Crystal & Symmetry & Case & Theory & Remark & Result & experimental value \\
\hline
CoTi3S6 & R-3 & - & DFT-r2SCAN & the magnetic order is undecided & largest atomic moment 1.78 μB; magnetisation 0.00 T; size of the spin polarisation at Fermi level 0.00 %; lead of parallel spins over the best other order -2 meV per magnetic atom & CoTi3S6 (phase not stated): saturation moment per atom = 0.05 μB (saturation moment, per intercalated metal atom) \\
AcOCl & P4/nmm & - & DFT-HSE06 & - & calculated least direct gap 5.82 eV & - \\
ilmenite-type ZnGeO3 & R-3 & - & DFT-r2SCAN & - & lattice thermal conductivity along a at 300 K by the Boltzmann equation in r2SCAN 10.72 W/(m K); lattice thermal conductivity along b at 300 K by the Boltzmann equation in r2SCAN 10.72 W/(m K); lattice thermal conductivity along c at 300 K by the Boltzmann equation in r2SCAN 7.13 W/(m K); free path beyond which half of the heat is carried at 300 K by the Boltzmann equation in r2SCAN 44.4 nm; mean lattice thermal conductivity with one isotope of each element at 300 K by the Boltzmann equation in r2SCAN 9.69 W/(m K); share of the heat-carrying phonons' scattering that is by four-phonon collisions in r2SCAN at 300 K 10 % & - \\
CdAlBiTe & R3m & - & DFT-r2SCAN & - & bulk modulus 42 GPa & - \\
Ca2Au3Ga2 & Cmcm & (111) surface & DFT-PBEsol & - & work function 3.41 eV & - \\
double perovskite Ba₂MgWO₆ & - & - & r²SCAN+rVV10 & - & net moment 0.00 μB/atom & - \\
La₃Pd₄Zn₄ & Immm & - & DFT-r2SCAN & - & London penetration depth without defects in r2SCAN, with any correction for spin-orbit coupling 66 nm; coherence length without defects in r2SCAN, with any correction for spin-orbit coupling 658 nm; product of λ and the phonons' mean square energy 58.7 meV²; logarithmic mean energy of the phonons that couple in r2SCAN, with any correction for spin-orbit coupling 8.3 meV & - \\
Zn₃BeSe₄ & P4̄3m & - & a calculation of effective masses (r²SCAN on HSE06's structure, without spin-orbit coupling) & - & distance from the electrons' edge to the other spin's 0.00 eV; electrons' distance to the next band at their edge 0.95 eV; holes' least distance to the next band, among the states near their edge 0.00 eV; hole mass in the lightest direction 0.76 mₑ; hole mass in the heaviest direction 0.76 mₑ; distance from the holes' edge to the other spin's 0.00 eV & - \\
Ba₂ZnS₃ (111) surface & Pnma & - & DFT-r2SCAN & - & surface energy 0.57 J/m2 & - \\
Ag₂ICl₂ & Immm & - & DFT-r2SCAN & - & volume 27.3 Å³/atom & - \\
Cu2AlBS4 & I-4 & - & derived from AMSET without the carriers' screening of phonons (r²SCAN's bands fitted to HSE06's, with spin-orbit coupling), and from the phonons' Boltzmann equation (r²SCAN) & - & peak figure of merit with electrons at 600 K for the lattice scaled from 300 K 0.146 & - \\
Ag2InBSe4 & I-4 & - & DFT-HSE06 & - & least vertical distance from the electrons' band to the next, near its edge, in HSE06, up to 5 eV 1.55 eV & - \\
Sc₅P₄S & I4/m & - & DFT-r2SCAN & - & volume 18.6 Å³/atom & - \\
InAlSb₂ & R3m & temperature: 300, grain: 20 & Boltzmann equation in PET-MAD, on a structure that the potential relaxed and DFT didn't & - & mean lattice thermal conductivity at 300 K by the Boltzmann equation in a learned potential 14.23 W/(m K); lattice thermal conductivity in its best direction at 300 K by the Boltzmann equation in a learned potential 15.25 W/(m K); lattice thermal conductivity in its worst direction at 300 K by the Boltzmann equation in a learned potential 12.19 W/(m K); ratio of the best direction's lattice thermal conductivity to the worst's at 300 K by the Boltzmann equation in a learned potential 1.25; mean lattice thermal conductivity with one isotope of each element at 300 K by the Boltzmann equation in a learned potential 14.35 W/(m K); mean width of the phonons, as a share of their frequency, at 300 K by the Boltzmann equation in a learned potential 0.60 % & - \\
Ti₄VN₄ & I4/m & - & DFT-r2SCAN & - & net moment 0.15 μB/atom & - \\
Ta₂Fe₃Ga & P6₃/mmc & - & r²SCAN+DMFT at 600 K with a fixed double counting, paramagnetic, with an assumed rate for phonons & - & resistivity at 600 K by DMFT 96 μΩ cm & - \\